First-principles data

OFR2 predicts that Nb4MnCrB4 (space group P4/m) has an enthalpy of formation of -0.7 eV atom⁻¹.
HSE06 gives tetragonal CaZrN<sub>2</sub> (space group P4/nmm) a theoretical smallest valence-to-conduction band gap at the same k-point of 2.592 eV and a median of the energy distribution of optical transitions of 7.099 eV.
r2SCAN predicts that tetragonal HfPt<sub>2</sub> (space group I4/mmm) has a near-Fermi-level density of states (DOS, window half-width ≈ 0.2 eV) of 0.501 states/eV per atom and an average Fermi velocity of 4.675 10⁵ m/s.
r2SCAN gives orthorhombic NiPt<sub>3</sub>Te<sub>4</sub> (space group Fmmm) (+1% biaxial strain in the (001) plane) a maximum first-shell bond length around nickel of 2.514 Å and a lattice strain perpendicular to the (001) planes of -0.816 %.
HSEsol gives monoclinic TaTi<sub>2</sub>Se<sub>6</sub> (space group C2/m) (-2.4% biaxial strain in the (001) plane) a theoretical band gap E<sub>g</sub> of 0.0 eV.
SevenNet-l3i5 (machine-learned potential) gives Sr3Cu2Fe2O5S2 (space group I4/mmm) (+2% biaxial strain in the (001) plane) a volume of 15 Å³ per atom.
r2SCAN predicts that monoclinic HfZr<sub>2</sub>Ni<sub>4</sub>As<sub>4</sub> (space group Pm) has a density ρ of 8.444 g/cm^3, an average nearest-neighbor distance of 2.460 Å, a lattice parameter along the a axis of 6.432 Å, a b of 3.806 Å, a c lattice constant of 7.193 Å and an interaxial angle β in the conventional cell of 90.13 deg.
HSE06+D3 predicts that H3Se2 (space group P1) (at 2 GPa) (remark: doubtful) has a m<sub>h</sub>* (harmonic average over directions) of 1.012 m0.